First-principles data

When the Ag_{i} defect in corundum (Al2O3) (in its lowest form at each charge) is calculated with HSE06 (remark: the same atoms are lower as another defect; not checked against measurements), the lowest principal value of the defect elastic dipole, q = +1, Fermi energy at the valence-band maximum (expansion positive) is 23.5 eV, the elastic dipole tensor, middle principal component, q = +1, E_F at VBM, positive if the defect expands the lattice is 23.5 eV and the most positive principal value of the elastic dipole tensor for charge state +1, Fermi level pinned at the VBM (positive for an expansive defect) is 41.0 eV.

We ran r2SCAN on Sc on Hf's site next to Sr on Hf's site in HfO2 in Pca21 (in its lowest form at each charge) (remark: the pair may not be bound; not checked against measurements) and found that its lowest principal value of the defect elastic dipole, q = -3, Fermi energy at the valence-band maximum (expansion positive) is 15.8 eV, its elastic dipole tensor, middle principal component, q = -3, E_F at VBM, positive if the defect expands the lattice is 24.9 eV and its most positive principal value of the elastic dipole tensor for charge state -3, Fermi level pinned at the VBM (positive for an expansive defect) is 30.7 eV.

When the Li_{Ga}–As_{N} complex in wurtzite GaN (in its lowest form at each charge) is calculated with DD-r2SCAN (remark: not checked against measurements), the lowest principal value of the force dipole tensor at defect charge q = 0 (positive when it dilates the crystal) is -3.5 eV, the second-largest principal component of the elastic dipole tensor for charge state 0 (positive if the defect expands the lattice) is 18.4 eV and the elastic dipole tensor, max. principal value (q = 0, > 0 for expansion) is 22.3 eV.

When B on Si's site next to Si on Hf's site in HfSiO4 in I41/amd (in its lowest form at each charge) is calculated with r2SCAN (remark: not checked against measurements), the lowest principal value of the defect elastic dipole, q = -1, Fermi energy at the valence-band maximum (expansion positive) is -28.7 eV, the elastic dipole tensor, middle principal component, q = -1, E_F at VBM, positive if the defect expands the lattice is -21.5 eV and the most positive principal value of the elastic dipole tensor for charge state -1, Fermi level pinned at the VBM (positive for an expansive defect) is -8.9 eV.